Calculated properties

## gas-phase ion-pair formation e⁻ + GeMe3(acac) → GeMe3⁺ + acac⁻ + e⁻, acac: acetylacetonato
r2SCAN-D4//ωB97X-D3(BJ) results
remark: not checked against measurements
thermochemical threshold at 0 K: 6.83 eV

## dissociative ionization of gas-phase MoClBr2 by electron impact to give MoClBr⁺ + Br + 2e⁻
B2GP-PLYP-D3(BJ)//ωB97X-D3(BJ) results
remark: not checked against measurements
thermochemical threshold at 0 K: 11.86 eV

## dissociative ionization of gas-phase TaH2F2 by electron impact to give TaHF2⁺ + H + 2e⁻
B2GP-PLYP-D3(BJ)//ωB97X-D3(BJ) results
remark: not checked against measurements
thermochemical threshold at 0 K: 11.09 eV

## gas-phase reaction e + ZrCl3I → ZrCl2I + Cl⁺ + 2e
ωB97M-V//ωB97X-D3(BJ) results
remark: not checked against measurements
thermochemical threshold at 0 K: 17.82 eV

## dissociative ionization of gas-phase SbCl3(NH3) by electron impact to give SbCl2(NH3)⁺ + Cl + 2e⁻
PBE0-D3(BJ)//ωB97X-D3(BJ) results
remark: not checked against measurements
thermochemical threshold at 0 K: 9.95 eV

## the gas-phase dissociative ionization e⁻ + SiMe(NEt2) → SiMe⁺ + NEt2 + 2 e⁻
ωB97M-V//ωB97X-D3(BJ) results
remark: not checked against measurements
thermochemical threshold at 0 K: 10.80 eV

## gas-phase dissociative ionization e⁻ + ZnEt2(NH3) → ZnEt2⁺ + NH3 + 2 e⁻
B2GP-PLYP-D3(BJ)//ωB97X-D3(BJ) results
remark: not checked against measurements
thermochemical threshold at 0 K: 8.39 eV

## gas-phase reaction e + CHClI2 → CClI2 + H⁺ + 2e
PBE0-D3(BJ)//ωB97X-D3(BJ) results
thermochemical threshold at 0 K: 17.34 eV

## dissociative attachment process e + SiHI → H⁻ + SiI in the gas phase
ωB97M-V//ωB97X-D3(BJ) results
remark: not checked against measurements
thermochemical threshold at 0 K: 2.33 eV

## gas-phase reaction e + GeF3 → GeF2 + F⁺ + 2e
PBE0-D3(BJ)//ωB97X-D3(BJ) results
remark: not checked against measurements
thermochemical threshold at 0 K: 20.28 eV

## the gas-phase dissociative ionization e⁻ + C6H5Br → C6H4Br (SMILES Brc1[c]cccc1) + H⁺ + 2 e⁻, parent molecule: bromobenzene
CCSD(T)//ωB97X-D3(BJ) results
thermochemical threshold at 0 K: 18.46 eV

## the gas-phase ion-pair formation e⁻ + SeH(NEtMe) → SeH⁻ + NEtMe⁺ (rearranged) + e⁻
r2SCAN-D4//ωB97X-D3(BJ) results
remark: not checked against measurements
thermochemical threshold at 0 K: 5.05 eV

## gas-phase dissociative ionization e⁻ + AlH3(NEtMe2) → AlH3⁺ + NEtMe2 + 2 e⁻
B2GP-PLYP-D3(BJ)//ωB97X-D3(BJ) results
remark: not checked against measurements
thermochemical threshold at 0 K: 11.67 eV

## gas-phase dissociative electron attachment e⁻ + SbH2(iPr) → SbH2 + iPr⁻
r2SCAN-D4//ωB97X-D3(BJ) results
remark: not checked against measurements
thermochemical threshold at 0 K: 2.28 eV

## dissociative attachment process e + TiCl2(NH2) → Cl⁻ + TiCl(NH2) in the gas phase
CCSD(T)//ωB97X-D3(BJ) results
remark: not checked against measurements
thermochemical threshold at 0 K: 1.43 eV

## gas-phase dissociative electron attachment e⁻ + GeMe3(StBu) → GeMe3⁻ + StBu
PBE0-D3(BJ)//ωB97X-D3(BJ) results
remark: not checked against measurements
thermochemical threshold at 0 K: 2.23 eV